Computed values

Crystal  Space group  Case  Method  Result
ordered K0.75Na0.25H  No. 221  -  r²SCAN  computed band gap 2.68 eV
BaGa2Se4 (barium gallium selenide)  No. 82  -  r²SCAN+rVV10  E_form -1.22 eV per atom
Sc6RhTe2  P-62m  -  r²SCAN  total magnetic moment per atom 0.11 μB per atom
NiCdTeO6  No. 146  -  r²SCAN+U  density 5.87 g/cc
Fe3V2O8  R-3m  -  r²SCAN  density 4.64 g/cc; formation energy with respect to competing phases 72 meV per atom; atomization energy per atom 5.58 eV per atom; total density of states (TDOS) at EF 0.27 per eV per atom
KNiO2 (potassium nickel oxide)  No. 46  -  r²SCAN+U  computed Eg (direct) 1.95 eV
RbCrO2  R-3m  -  PBE  shear modulus 67 GPa; E 166 GPa
CsPdF3 (cesium palladium fluoride)  No. 140  no spin  r²SCAN+rVV10  density 5.78 g/cc; atomization energy per atom 3.70 eV per atom; total density of states (TDOS) at EF 0.107 per eV per atom